DFT results

crystal  symmetry  case  method  remark  result
zircon-type hafnium(IV) silicate  -  Ag_i migration, path: the lowest for long-range travel along one line, charge 0  HSE  not checked against measurements  Em 0.08 eV
amorphous Ga-Zn mixed oxide with a molar Ga-to-Zn ratio of 2:1  -  O atom (neighbours Ga at 1.99 Å (which has 5 O), Zn at 1.99 Å (4 O), Ga at 2.02 Å (5 O), Zn at 2.13 Å (4 O)), pristine, quenched model 4, 1 eV broadening, energies calibrated against the measured ZnO peak  r2SCAN with half a core hole  not checked against measurements; a learned potential made the glass  oxygen K-edge photoabsorption cross section at peak 1 of 2 1.57 Mb; X-ray absorption cross-section σ at the 2nd of 2 O K-edge peaks 0.67 Mb
otherwise H-terminated Ge(001)-(2×1)  -  reaction Sb(CH3)3(g) → Sb(CH3)2* + CH3* (dissociative adsorption) at the two atoms of one dimer (bare Ge and bare Ge), 2.56 nm² supercell  r2SCAN+rVV10  -  d(Sb–Ge) at the TS (bond formed) 3.28 angstrom; d(C–Ge) at the TS (bond formed) 2.22 angstrom; TS bond length of the Sb–C bond that is cleaved 2.64 angstrom; lower bound on ν‡ (imaginary mode, absolute value) 168 1/cm
copper  Fm-3m  cleavage fracture on a (111) plane decorated with In_Cu substitutional defects, In areal density 9.04 nm⁻², i.e. 1 per 2 in-plane primitive cells, uncharged cell, interlayer spacing 2.06 Å at the cut  r²SCAN  not checked against measurements  Griffith work of fracture after relaxation (both fracture surfaces together) 1.353 J/m²
an N vacancy near the interface of Si2N2O on Si(001)  -  3.3 Å into the amorphous Si2N2O from interface 1, at a site bonded to 3 Si  r²SCAN  one site in one model; the same calculation in HSE06 missed its lab check  defect effective U parameter centered on charge state 0 0.60 eV
(10-14)-oriented MnCl2 surface  -  reaction Mn* + 2 Cl* + iPrOH(g) → Mn vacancy + MnCl(OiPr)(g) + HCl(g) at a top Mn atom (originally bonded to 5 Cl), 1.58 nm² supercell  r2SCAN+rVV10  this method missed its lab check on which materials etch  overall reaction energy, normalised to the number of atoms removed 3.61 eV
titanium(IV) carbide  Fm-3m  bound I–vacancy pair, with the vacancy on the Ti site,, I at a site neighboring 6 C  r²SCAN  -  q_Bader(I) 1.45 e; QTAIM atomic basin volume of I 13.7 Å^3
diffusion of the pair of substitutional Mo and a vacancy on Al sites in bulk CsCl-type IrAl  -  -  RPBE  not checked against measurements; not relaxed in its magnetic state  migration energy barrier 3.37 eV
short-circuited metal-insulator-metal stack (metal: Nb(111), insulator: wurtzite AlN(0001))  -  tFE = 8 cation layers, Nb (bcc) strained to the FE, abrupt interfaces, single domain  r2SCAN+rVV10  the same calculation in HSE06 missed its lab check; an electrode reconstructed  electron barrier Φe at the interface with negative bound polarization charge 2.46 eV; electron Schottky barrier height with polarization pointing toward the interface 2.68 eV; Φp (P pointing away from the interface) 2.47 eV; hole injection barrier at the electrode to which the polarization points 2.26 eV
dipalladium silicide  P-62m  vacancy-mediated migration of Os, Pd-site substitutional–vacancy pair, vacancy also on the Pd site  optB86b-vdW on r2SCAN geometries  not checked against measurements  solute–vacancy binding enthalpy at 0 K (positive when the pair is bound) 0.20 eV
3C-SiC  F-43m  Mo on Si's site, 3C polytype, charge 0, spin 1, about Td symmetry, nucleus: Mo with 4 C at 2.03 Å, part of the defect and with the most spin  PBEsol on HSE06 geometries  -  spin-up minus spin-down electron count in the atom's Voronoi cell 1.378 electrons
aqueous cleavage of the Si-Si bond of SiHF-Si on an edge of a ten-atom cage cut from silicon and capped with H, as on a (100) face (a cluster model of silicon) by acid hydrolysis with H3O⁺  -  3 additional explicit H₂O, etchant at 1 mol L⁻¹, alternative pathway (direct, no adduct) rather than the lowest found  LC-ωPBE-D3(BJ)/SMD//B3LYP-D4  this method missed its lab check; probably too high, as the hydronium must stay beside the bond  overall free-energy barrier ΔG‡ (25 °C, largest climb from the reactants or any earlier minimum) 165.6 kJ/mol
ZB indium monophosphide  -  Ga_P defect, charge -1, spin 1/2, about C1 symmetry, nucleus: In with 1 Ga at 2.55 Å and 3 P at 2.57 to 2.62 Å, 2.55 Å from the atom with the most spin  HSE  the isotropic part lacks core polarization  Fermi contact hyperfine parameter a of ¹¹⁵In 215 MHz; b(¹¹⁵In) (A∥ = a + 2b) 24.1 MHz
Sn at the (20-21)[1-210] symmetric tilt grain boundary of hcp Ru  -  solute swapped for a Ru atom 2.4 Å from the plane of the boundary, one per 0.72 nm² of boundary area  r²SCAN  this method missed its lab check  dopant or impurity segregation energy, bulk Ru substitutional site as zero (negative if trapped) -0.16 eV
bixbyite diindium trioxide  -  Se_O defect, M_tot = 1 μ_B at q = +3, M_tot = 0 μ_B at q = +2, metastable state at q = +2  HISS + one-dimensional multiphonon theory with HSE06 coupling  it has rearranged away from the named sites; one charge is never the lowest (negative U); other routes probably dominate; such values missed their lab check badly, and real capture can be far faster  direct multiphonon electron capture cross-section at 300 K, charge state +3 1.2e-15 cm²
alpha-quartz SiO2  P3221  Ga on Si's site next to interstitial K, charge 0, atom: Ga with 4 O at 1.77 to 1.85 Å, part of the defect  PBEsol ΔSCF on r2SCAN geometries  such values missed their lab check, which had only other elements  Ga 2p XPS chemical shift vs. Ga on the Si site (q = -1) 1.22 eV
H interstitial in amorphous In-Sn-O (In:Sn = 5:1)  -  sample #4, 155 atoms  HISS  a learned potential made the glass; not checked against measurements  Ec − E(+1/-1) between the ground-state sites of the two charge states (q = -1: hydride only) -0.99 eV; Ec − E(+1/-1), lowest-energy site for each charge state -0.53 eV
N2H4* → 2 NH2* reaction on the (211) facet of Ir carrying 1.6 EtCp ligands per nm²  -  supercell area of 1.82 nm²  r2SCAN+rVV10//rev-vdW-DF2  the same calculation in rev-vdW-DF2 missed its lab check on clean surfaces' barriers; any barrier to entering the layer is left out  transition-state energy referenced to the vapour-phase reactant -1.62 eV
the reaction CHF2* → CF2* + H* on Rh(100)  -  -  non-spin-polarized r2SCAN+rVV10//rev-vdW-DF2 in VASP  the same calculation in rev-vdW-DF2 missed its lab check; these minima needn't be the lowest  Ea,fwd (from the adjacent pre-TS minimum) 0.124 eV; reverse Ea from the product-side minimum next to the TS 0.875 eV
aqueous hydrolysis of the silicon model compound Si(SiH3)F2-SiH3 at the Si-Si bond  -  without additional explicit water molecules, etchant 1 mol L⁻¹, direct path (no adduct)  LC-ωPBE-D3(BJ)/SMD//B3LYP-D4  this method missed its lab check; the change with temperature is unreliable  common logarithm of the transition-state theory (TST) rate per bond per second in pure water at 80 °C -10.5; common logarithm of the transition-state theory (TST) rate per bond per second in pure water at 160 °C -7.0
interstitial H near the interface of Al2O3 on In-terminated InP(001)  -  0.3 Å into the InP from interface 2, the lower cation-terminated (001) face of InP against Al2O3, bonded to 1 O at charge +1, bonded to 1 O at charge -1  r²SCAN  one site in one model; shallow levels aren't counted; includes a wider rearrangement of the stack  stable charge state for EF from EV to EC in InP 1 e
Li/Hf co-doped rocksalt GaN with 2.08% Li and 4.17% Hf on the cation sites  -  stress-free, Ga45Hf2LiN48 SQS supercell, one configuration  DFT-LDA  not checked against measurements  a-axis length 4.203 angstrom
unmodified molybdenum (110)  -  ordered monolayer of the alcohol C4H10O (R-OH → RO* + ½ H2, R = butyl), surface density 4.77 molecules per nm², 1 in each cell  optB88-vdW on rev-vdW-DF2 geometries  this kind of calculation missed its lab check; such changes were mostly too negative; noisy by about 0.05 eV  work function change upon coating -2.09 eV
CH3CH* → CH3C* + H* on Al/Ru-terminated RuAl(110)  -  -  r2SCAN+rVV10//rev-vdW-DF2  the same calculation in rev-vdW-DF2 missed its lab check; the saddle is mainly another motion than the bond's breaking; the slab's lower magnetic state isn't used  energy barrier for the surface reaction from the adsorbed initial state 0.21 eV